bixbyite yttria, Si atom occupying an Y lattice site paired with an Al atom occupying an Y lattice site, lowest formation energy configuration for each q | HSE06 (remark: not checked against measurements) | formation energy relative to the unstrained crystal at -1.5% hydrostatic volume strain, charge -1, Fermi energy at the valence band edge: -123 meV | formation energy relative to the unstrained crystal at +1.5% hydrostatic volume strain, charge -1, Fermi energy at the valence band edge: 99 meV | E$_{f}$(ε) − E$_{f}$(0) for charge state q = -1 with E$_{F}$ at the VBM, biaxial strain ε = -2% in the (001) plane, most favorable orientation: -310 meV | E$_{f}$(ε) − E$_{f}$(0) for charge state q = -1 with E$_{F}$ at the VBM, biaxial strain ε = +2% in the (001) plane, most favorable orientation: -10 meV | formation enthalpy change of the defect in charge state -1 with uniaxial loading along [110] to -1% strain, preferred orientation, Fermi energy at the valence-band edge: -82 meV | formation enthalpy change of the defect in charge state -1 with uniaxial loading along [110] to +1% strain, preferred orientation, Fermi energy at the valence-band edge: -17 meV
diamond-cubic Ge (space group Fd-3m), Rh on Ge's site, in its lowest form at each charge | HSE06 (remark: the spin is unsure) | formation energy relative to the unstrained crystal at -1.5% hydrostatic volume strain, charge -1, Fermi energy at the valence band edge: -38 meV | formation energy relative to the unstrained crystal at +1.5% hydrostatic volume strain, charge -1, Fermi energy at the valence band edge: 34 meV | E$_{f}$(ε) − E$_{f}$(0) for charge state q = -1 with E$_{F}$ at the VBM, biaxial strain ε = -2% in the (001) plane, most favorable orientation: -382 meV | E$_{f}$(ε) − E$_{f}$(0) for charge state q = -1 with E$_{F}$ at the VBM, biaxial strain ε = +2% in the (001) plane, most favorable orientation: -271 meV | formation enthalpy change of the defect in charge state -1 with uniaxial loading along [110] to -1% strain, preferred orientation, Fermi energy at the valence-band edge: -136 meV | formation enthalpy change of the defect in charge state -1 with uniaxial loading along [110] to +1% strain, preferred orientation, Fermi energy at the valence-band edge: -148 meV
4H-silicon carbide, Si-on-C antisite defect paired with an Al atom occupying a Si lattice site, lowest formation energy configuration for each q | HSE06 (remark: not checked against measurements) | formation energy relative to the unstrained crystal at -1.5% hydrostatic volume strain, charge +1, Fermi energy at the valence band edge: 324 meV | formation energy relative to the unstrained crystal at +1.5% hydrostatic volume strain, charge +1, Fermi energy at the valence band edge: -322 meV | formation energy at -2% (001) biaxial strain relative to the unstrained crystal, charge state +1, Fermi level at the valence band maximum: 1348 meV | formation energy at +2% (001) biaxial strain relative to the unstrained crystal, charge state +1, Fermi level at the valence band maximum: -1100 meV | formation energy change ΔE$_{form}$ at the VBM for defect charge +1 (uniaxial stress ∥ [100], -1% strain): 312 meV | formation energy change ΔE$_{form}$ at the VBM for defect charge +1 (uniaxial stress ∥ [100], +1% strain): -207 meV
HfZrO4 (space group Pc), Y on Zr's site next to a vacancy of O, an ordered alloy, in its lowest form at each charge | HSE06 (remark: the supercell may bias an open shell's anisotropy; not checked against measurements) | change in defect formation energy at -1.5% volumetric strain under hydrostatic deformation, charge state 0: 75 meV | change in defect formation energy at +1.5% volumetric strain under hydrostatic deformation, charge state 0: -77 meV | E$_{form}$(ε$_{biax}$ = -2%) − E$_{form}$(ε$_{biax}$ = 0), (001) plane, q = 0: 67 meV | E$_{form}$(ε$_{biax}$ = +2%) − E$_{form}$(ε$_{biax}$ = 0), (001) plane, q = 0: -91 meV | ΔE$_{f}$ (q = 0) at -1% strain under uniaxial stress along [100]: 8 meV | ΔE$_{f}$ (q = 0) at +1% strain under uniaxial stress along [100]: -9 meV
beta-Ga2O3 (space group C2/m), Be on Ga's site next to S on O's site, in its lowest form at each charge | HSE06 (remark: not checked against measurements) | formation energy relative to the unstrained crystal at -1.5% hydrostatic volume strain, charge +3, Fermi energy at the valence band edge: 177 meV | formation energy relative to the unstrained crystal at +1.5% hydrostatic volume strain, charge +3, Fermi energy at the valence band edge: -187 meV | formation energy at -2% (001) biaxial strain relative to the unstrained crystal, charge state +3, Fermi level at the valence band maximum: -94 meV | formation energy at +2% (001) biaxial strain relative to the unstrained crystal, charge state +3, Fermi level at the valence band maximum: 330 meV | formation energy change ΔE$_{form}$ at the VBM for defect charge +3 (uniaxial stress ∥ [100], -1% strain): -110 meV | formation energy change ΔE$_{form}$ at the VBM for defect charge +3 (uniaxial stress ∥ [100], +1% strain): 111 meV
α-quartz SiO2 (space group P3221), Ge on Si's site next to a vacancy of O, in its lowest form at each charge | HSE06 (remark: not checked against measurements) | change in defect formation energy at -1.5% volumetric strain under hydrostatic deformation, charge state 0: -26 meV | change in defect formation energy at +1.5% volumetric strain under hydrostatic deformation, charge state 0: 28 meV | E$_{form}$(ε$_{biax}$ = -2%) − E$_{form}$(ε$_{biax}$ = 0), (001) plane, q = 0: -65 meV | E$_{form}$(ε$_{biax}$ = +2%) − E$_{form}$(ε$_{biax}$ = 0), (001) plane, q = 0: 72 meV | ΔE$_{form}$ (-1% strain, uniaxial stress ∥ [100], q = 0, most stable orientation): -38 meV | ΔE$_{form}$ (+1% strain, uniaxial stress ∥ [100], q = 0, most stable orientation): 0 meV
rutile GeO2 (space group P42/mnm), Os on Ge's site, in its lowest form at each charge | HSE06 (remark: the supercell may bias an open shell's anisotropy; not checked against measurements) | change in defect formation energy at -1.5% volumetric strain under hydrostatic deformation, charge state 0: 119 meV | change in defect formation energy at +1.5% volumetric strain under hydrostatic deformation, charge state 0: -110 meV | E$_{form}$(ε$_{biax}$ = -2%) − E$_{form}$(ε$_{biax}$ = 0), (001) plane, q = 0: 104 meV | E$_{form}$(ε$_{biax}$ = +2%) − E$_{form}$(ε$_{biax}$ = 0), (001) plane, q = 0: -29 meV | ΔE$_{f}$ (q = 0) at -1% strain under uniaxial stress along [100]: 9 meV | ΔE$_{f}$ (q = 0) at +1% strain under uniaxial stress along [100]: -10 meV
ZnO (zinc(II) oxide), Te atom occupying an O lattice site, lowest formation energy configuration for each q | HSE06 (remark: not checked against measurements) | formation energy relative to the unstrained crystal at -1.5% hydrostatic volume strain, charge +1, Fermi energy at the valence band edge: 309 meV | formation energy relative to the unstrained crystal at +1.5% hydrostatic volume strain, charge +1, Fermi energy at the valence band edge: -300 meV | formation energy at -2% (001) biaxial strain relative to the unstrained crystal, charge state +1, Fermi level at the valence band maximum: 415 meV | formation energy at +2% (001) biaxial strain relative to the unstrained crystal, charge state +1, Fermi level at the valence band maximum: -580 meV | formation energy change ΔE$_{form}$ at the VBM for defect charge +1 (uniaxial stress ∥ [100], -1% strain): 95 meV | formation energy change ΔE$_{form}$ at the VBM for defect charge +1 (uniaxial stress ∥ [100], +1% strain): -67 meV
GaN (gallium(III) nitride), Mn atom occupying a Ga lattice site paired with a F atom occupying a N lattice site, lowest formation energy configuration for each q | HSE06 (remark: not checked against measurements) | formation energy relative to the unstrained crystal at -1.5% hydrostatic volume strain, charge +1, Fermi energy at the valence band edge: 160 meV | formation energy relative to the unstrained crystal at +1.5% hydrostatic volume strain, charge +1, Fermi energy at the valence band edge: -160 meV | formation energy at -2% (001) biaxial strain relative to the unstrained crystal, charge state +1, Fermi level at the valence band maximum: 374 meV | formation energy at +2% (001) biaxial strain relative to the unstrained crystal, charge state +1, Fermi level at the valence band maximum: -283 meV | formation enthalpy change of the defect in charge state +1 with uniaxial loading along [100] to -1% strain, preferred orientation, Fermi energy at the valence-band edge: 99 meV | formation enthalpy change of the defect in charge state +1 with uniaxial loading along [100] to +1% strain, preferred orientation, Fermi energy at the valence-band edge: -41 meV
zircon (ZrSiO$_{4}$), H at an interstitial site paired with a P atom occupying a Si lattice site, lowest formation energy configuration for each q | HSE06 (remark: the pair may not be bound; not checked against measurements) | formation energy relative to the unstrained crystal at -1.5% hydrostatic volume strain, charge +2, Fermi energy at the valence band edge: 28 meV | formation energy relative to the unstrained crystal at +1.5% hydrostatic volume strain, charge +2, Fermi energy at the valence band edge: -29 meV | formation energy at -2% (001) biaxial strain relative to the unstrained crystal, charge state +2, Fermi level at the valence band maximum: 107 meV | formation energy at +2% (001) biaxial strain relative to the unstrained crystal, charge state +2, Fermi level at the valence band maximum: -106 meV | formation enthalpy change of the defect in charge state +2 with uniaxial loading along [100] to -1% strain, preferred orientation, Fermi energy at the valence-band edge: -5 meV | formation enthalpy change of the defect in charge state +2 with uniaxial loading along [100] to +1% strain, preferred orientation, Fermi energy at the valence-band edge: -59 meV
cuprite (copper(I) oxide), O-site vacancy paired with a Mg atom occupying a Cu lattice site, lowest formation energy configuration for each q | HSE06 (remark: not checked against measurements) | formation energy relative to the unstrained crystal at -1.5% hydrostatic volume strain, charge -1, Fermi energy at the valence band edge: -283 meV | formation energy relative to the unstrained crystal at +1.5% hydrostatic volume strain, charge -1, Fermi energy at the valence band edge: 238 meV | E$_{f}$(ε) − E$_{f}$(0) for charge state q = -1 with E$_{F}$ at the VBM, biaxial strain ε = -2% in the (001) plane, most favorable orientation: -264 meV | E$_{f}$(ε) − E$_{f}$(0) for charge state q = -1 with E$_{F}$ at the VBM, biaxial strain ε = +2% in the (001) plane, most favorable orientation: -169 meV | formation enthalpy change of the defect in charge state -1 with uniaxial loading along [110] to -1% strain, preferred orientation, Fermi energy at the valence-band edge: -101 meV | formation enthalpy change of the defect in charge state -1 with uniaxial loading along [110] to +1% strain, preferred orientation, Fermi energy at the valence-band edge: -67 meV
corundum (aluminum oxide), Al-site vacancy paired with a Cl atom occupying an O lattice site, lowest formation energy configuration for each q | HSE06 (remark: the supercell may bias an open shell's anisotropy; not checked against measurements) | formation energy relative to the unstrained crystal at -1.5% hydrostatic volume strain, charge -1, Fermi energy at the valence band edge: 233 meV | formation energy relative to the unstrained crystal at +1.5% hydrostatic volume strain, charge -1, Fermi energy at the valence band edge: -242 meV | formation energy at -2% (001) biaxial strain relative to the unstrained crystal, charge state -1, Fermi level at the valence band maximum: 270 meV | formation energy at +2% (001) biaxial strain relative to the unstrained crystal, charge state -1, Fermi level at the valence band maximum: -595 meV | formation enthalpy change of the defect in charge state -1 with uniaxial loading along [100] to -1% strain, preferred orientation, Fermi energy at the valence-band edge: -13 meV | formation enthalpy change of the defect in charge state -1 with uniaxial loading along [100] to +1% strain, preferred orientation, Fermi energy at the valence-band edge: -165 meV
bixbyite indium(III) oxide (space group Ia-3, No. 206), Si atom occupying an In lattice site paired with a Mg atom occupying an In lattice site, lowest formation energy configuration for each q | HSE06 (remark: not checked against measurements) | change in defect formation energy at -1.5% volumetric strain under hydrostatic deformation, charge state 0: -203 meV | change in defect formation energy at +1.5% volumetric strain under hydrostatic deformation, charge state 0: 181 meV | strain-induced change in formation energy of the defect in charge state 0, most favourable orientation, (001) biaxial strain of -2%: -403 meV | strain-induced change in formation energy of the defect in charge state 0, most favourable orientation, (001) biaxial strain of +2%: 83 meV | ΔE$_{form}$ (-1% strain, uniaxial stress ∥ [110], q = 0, most stable orientation): -70 meV | ΔE$_{form}$ (+1% strain, uniaxial stress ∥ [110], q = 0, most stable orientation): -11 meV
monoclinic hafnia (space group P2$_{1}$/c, No. 14), Ta atom occupying a Hf lattice site paired with a Sn atom occupying a Hf lattice site, lowest formation energy configuration for each q | HSE06 (remark: not checked against measurements) | formation energy relative to the unstrained crystal at -1.5% hydrostatic volume strain, charge +1, Fermi energy at the valence band edge: -65 meV | formation energy relative to the unstrained crystal at +1.5% hydrostatic volume strain, charge +1, Fermi energy at the valence band edge: 45 meV | formation energy at -2% (001) biaxial strain relative to the unstrained crystal, charge state +1, Fermi level at the valence band maximum: -353 meV | formation energy at +2% (001) biaxial strain relative to the unstrained crystal, charge state +1, Fermi level at the valence band maximum: 236 meV | formation energy change ΔE$_{form}$ at the VBM for defect charge +1 (uniaxial stress ∥ [100], -1% strain): -60 meV | formation energy change ΔE$_{form}$ at the VBM for defect charge +1 (uniaxial stress ∥ [100], +1% strain): 60 meV
BN (boron nitride) (space group F-43m, No. 216), Mg atom occupying a B lattice site paired with a Be atom occupying a B lattice site, lowest formation energy configuration for each q | HSE06 (remark: the pair may not be bound; not checked against measurements) | formation energy relative to the unstrained crystal at -1.5% hydrostatic volume strain, charge -2, Fermi energy at the valence band edge: 507 meV | formation energy relative to the unstrained crystal at +1.5% hydrostatic volume strain, charge -2, Fermi energy at the valence band edge: -501 meV | E$_{f}$(ε) − E$_{f}$(0) for charge state q = -2 with E$_{F}$ at the VBM, biaxial strain ε = -2% in the (001) plane, most favorable orientation: 743 meV | E$_{f}$(ε) − E$_{f}$(0) for charge state q = -2 with E$_{F}$ at the VBM, biaxial strain ε = +2% in the (001) plane, most favorable orientation: -1468 meV | formation enthalpy change of the defect in charge state -2 with uniaxial loading along [110] to -1% strain, preferred orientation, Fermi energy at the valence-band edge: 114 meV | formation enthalpy change of the defect in charge state -2 with uniaxial loading along [110] to +1% strain, preferred orientation, Fermi energy at the valence-band edge: -381 meV
beta-Si3N4 (space group P63/m), C on Si's site next to Ti on Si's site, in its lowest form at each charge | HSE06 (remark: the supercell may bias an open shell's anisotropy; not checked against measurements) | formation energy relative to the unstrained crystal at -1.5% hydrostatic volume strain, charge +1, Fermi energy at the valence band edge: 43 meV | formation energy relative to the unstrained crystal at +1.5% hydrostatic volume strain, charge +1, Fermi energy at the valence band edge: -53 meV | formation energy at -2% (001) biaxial strain relative to the unstrained crystal, charge state +1, Fermi level at the valence band maximum: 208 meV | formation energy at +2% (001) biaxial strain relative to the unstrained crystal, charge state +1, Fermi level at the valence band maximum: -392 meV | formation enthalpy change of the defect in charge state +1 with uniaxial loading along [100] to -1% strain, preferred orientation, Fermi energy at the valence-band edge: -88 meV | formation enthalpy change of the defect in charge state +1 with uniaxial loading along [100] to +1% strain, preferred orientation, Fermi energy at the valence-band edge: -155 meV